Calculated properties

With r2SCAN with HSE06 band edges, we obtain for an O_i center in Ba3Sn2O7 (I4/mmm) (remark: further charges may be stable) a zero phonon line (electron capture at charge +1) of 2.55 eV, a relaxation energy (electron capture at charge +1) of 0.90 eV, a mean phonon energy (electron capture at charge +1) of 94 meV, a lower bound on the Huang Rhys factor (electron capture at charge +1) of 9.6, a classical barrier to nonradiative capture (electron capture at charge +1) of 0.76 eV and an emission peak if radiative (electron capture at charge +1) of 1.65 eV.